* Cl5FNbRb2 in I4mm, no. 107: r²SCAN+rVV10 shifted to the HSE06 gap refractive index perpendicular to the c axis at 589 nm 1.80, c-axis refractive index at 589 nm 1.78
* AgLaSe2SrTe in Cmcm, no. 63: r²SCAN+rVV10 ∂Eg/∂p 10.9 meV/GPa, calculated dE_g/d ln V -0.40 eV, calculated direct-gap volume deformation potential aV -0.67 eV, K 36.9 GPa